1. V_O+H complex in a-InZnO with In:Zn = 1:3, charge 0, with H bonded to Zn at 1.61 Å, Zn at 1.66 Å, and 2.56 Å from the nearest O: DFT (r2SCAN) (remark: a learned potential made the glass) Bader charge of H -0.41 e
2. reduced-density amorphous InGaZnO4 (ρ = 5.53 g cm⁻³), O atom (bonded to 1 Ga and 2 Zn at 1.77 to 1.94 Å), defect-free, quenched sample 2: LAK on r²SCAN geometries (remark: such values missed their lab check; a learned potential made the glass; the sign means little, as η is near 1) quadrupole coupling C_Q of ¹⁷O -3.45 MHz
3. gaseous tetramethylethylenediamine (tmeda), N atom (bonded to 3 C; one of 2 alike), isolated molecule: r²SCAN+rVV10 shortest bond length N-C 1.45 Å, longest bond length N-C 1.46 Å
4. vapor-phase conversion of RhH(CO)3 into RhH2Cl(CO)3 via HCl oxidative addition: ωB97X-D3(BJ) Hirshfeld charge on the Rh in the product 0.25 e
5. the gas-phase dissociative ionization e⁻ + Ru(CO)2(PH3) → Ru(CO)(PH3)⁺ + CO + 2 e⁻: r²SCAN-D4//ωB97X-D3(BJ) (remark: not checked against measurements) thermochemical threshold energy at 0 K 8.76 eV
6. amorphous In-Zn oxide (In:Zn = 2:1), metal with the most spin at interstitial H (charge 0; with a neutral H atom or a hole on O): DFT (r2SCAN) (remark: a learned potential made the glass; the isotropic part lacks core polarization; such forms are almost never the stable ones; most sites ionize in HSE06) isotropic ⁶⁷Zn hyperfine coupling (mean over 4 sites where that is Zn) -51.0 MHz, isotropic ⁶⁷Zn hyperfine coupling (lowest of 4 sites where that is Zn) -76.0 MHz, isotropic ⁶⁷Zn hyperfine coupling (highest of 4 sites where that is Zn) -29.0 MHz, scatter (1σ) of the isotropic ⁶⁷Zn hyperfine coupling (over 4 sites where that is Zn) 23 MHz
7. dissociative electron attachment to gas-phase CF2CFCF2 producing C2F3⁻ and CF2, parent molecule: pentafluoroallyl radical: B2GP-PLYP-D3(BJ)//ωB97X-D3(BJ) (remark: not checked against measurements) thermochemical threshold energy at 0 K 0.97 eV
8. CH3CNHCH3* on Ru(0001): rev-vdW-DF2 (remark: this method missed its lab check) formation energy (against CH4(g), NH3(g) and H2(g)) 1.61 eV